Calculations on Cs₂Ce₂HfSe₆ (space group C2/m, monoclinic) with r2SCAN+rVV10 shifted to the HSE06 gap yield a refractive index at 589 nm normal to the ab plane of 2.09, a RI at 589 nm (along a) of 2.24 and a refractive index at 589 nm for light polarized along b of 2.24.

Calculations on K₂OsI₂Cl₄ (space group C2/m, monoclinic) with r2SCAN+rVV10 shifted to the HSE06 gap yield a refractive index (589 nm, 26° from c) of 1.85, a refractive index at 589 nm for light polarized along b of 2.01 and an index of refraction at 61° to the a-axis for a wavelength of 589 nm of 2.16.

Calculations on Ca₉O₂F₁₄ (space group P3̄, trigonal) with r2SCAN shifted to the HSE06 gap yield a real part of the refractive index at 589 nm with the electric field perpendicular to c of 1.51 and a refractive index nc at 589 nm of 1.52.

With r2SCAN shifted to the HSE06 gap, we obtain for Bi3AlMo2O12 (space group C2/c) a refractive index at 589 nm for light polarized along b of 2.30, a refractive index (589 nm, 24° from c) of 2.37 and an index of refraction at 42° to the a-axis for a wavelength of 589 nm of 2.40.

Calculations on BSe (space group R-3m) with r2SCAN+rVV10 shifted to the HSE06 gap yield a real part of the refractive index at 589 nm with the electric field perpendicular to c of 2.87 and a refractive index nc at 589 nm of 2.36.

Calculations on LiAg₂Bi₃S₆ (space group C2/m, monoclinic) with r2SCAN shifted to the HSE06 gap yield an index of refraction at 33° to the a-axis for a wavelength of 589 nm of 4.09, a refractive index (589 nm, 44° from c) of 4.51 and a refractive index at 589 nm for light polarized along b of 4.71.

Calculations on CeNbN₃ (space group P2₁/m, monoclinic) with r2SCAN shifted to the HSE06 gap yield an index of refraction at 43° to the a-axis for a wavelength of 589 nm of 3.45, a refractive index (589 nm, 28° from c) of 3.70 and a refractive index at 589 nm for light polarized along b of 3.86.

Calculations on SrYbSi4N7 (space group P63mc) with r2SCAN shifted to the HSE06 gap yield a real part of the refractive index at 589 nm with the electric field perpendicular to c of 2.02 and a refractive index nc at 589 nm of 2.01.

With r2SCAN+rVV10 shifted to the HSE06 gap, we obtain for C₆H₉N₃O₅S (space group Cc, monoclinic) a refractive index (589 nm, 24° from c) of 1.58, a refractive index at 589 nm for light polarized along b of 1.78 and an index of refraction at 41° to the a-axis for a wavelength of 589 nm of 1.80.

With r2SCAN+rVV10 shifted to the HSE06 gap, we obtain for KLuS₂ (potassium lutetium sulfide) (space group P6₃/mmc, hexagonal) a real part of the refractive index at 589 nm with the electric field perpendicular to c of 2.30 and a refractive index nc at 589 nm of 2.19.

With r2SCAN+rVV10 shifted to the HSE06 gap, we obtain for SrLaAsS (space group R3m, rhombohedral) a real part of the refractive index at 589 nm with the electric field perpendicular to c of 3.19 and a refractive index nc at 589 nm of 3.26.

Calculations on Cm₂O₂Se (space group P3̄m1, trigonal) with r2SCAN shifted to the HSE06 gap yield a real part of the refractive index at 589 nm with the electric field perpendicular to c of 2.48 and a refractive index nc at 589 nm of 2.53.